Crystal; Symmetry; Case; Functional; Remark; Result
H1 S1 Sc1 Se1; Cmc2_1, #36; +3% biaxial (010) strain at constant perpendicular cell length; HSE06+D3(BJ); doubtful; hole mass (harmonic mean over directions) 0.740 m_e
Na2AlH5; P4/mmm; -; r2SCAN0; -; calculated smallest direct gap 4.288 eV
F5 Sr1 Y1; P4/mmm, #123; -; WC; -; calculated band gap 6.39 eV
C10H22MgN4O16P4; P-1, #2; at 4 GPa; DFT-LDA; doubtful; mean electron mass 6.21 electron masses